{"compound": "amorphous HfO₂ surface with an OH density of 6.7 nm⁻²", "system": "reaction O-H* + HfCl4 → O-HfCl3* + HCl at a full inhibitor layer of butanoic acid (bound by nPrCOOH + OH* → C4H7O2* + H2O; 5.0 per nm²), lateral cell area 1.19 nm², under 10 Pa of gas", "method": "transition-state theory on r2SCAN+rVV10", "remark": "not checked against measurements; a lower path may exist; from a constrained structure, not a true saddle; one patch of a glass that a learned potential made; the final products' energy is unknown; with estimated vibrations", "log10 of the net rate per site in s⁻¹, ignoring competing reactions (150 °C)": -31.5, "log10 of the net rate per site in s⁻¹, ignoring competing reactions (250 °C)": -25.7, "log10 of the net rate per site in s⁻¹, ignoring competing reactions (350 °C)": -21.8}
{"compound": "bare TiN(100) surface", "system": "reaction [C4H10Si]H* + MoCl5 → [C4H10Si]MoCl4* + HCl at a full inhibitor layer of butylsilane (bound by SiH3(nBu) → SiC4H11* + ½ H2; 5.6 per nm²), less one molecule per cell,, lateral cell area 1.78 nm², under 10 Pa of gas", "method": "transition-state theory on r2SCAN+rVV10", "remark": "not checked against measurements; a lower path may exist; from a constrained structure, not a true saddle; other bonds change too; the adsorbed precursor is ionized, so this holds only at about one per cell; the true top may be higher; with estimated vibrations", "Arrhenius activation energy of the reaction from the adsorbed state (400 °C) [eV]": 3.05, "log10 of the prefactor of the reaction from the adsorbed state in s⁻¹ (400 °C)": 10.8, "log10 of the rate constant of the reaction from the adsorbed state in s⁻¹ (400 °C)": -12.0}